DFT results

monoclinic CrMoNb2N4 (C2/m) / PBEsol+DMFT / maximum PM-phase persistent d-shell moment: 2.619 Bohr magnetons / largest unscreened (instantaneous) d-shell local moment: 2.898 Bohr magnetons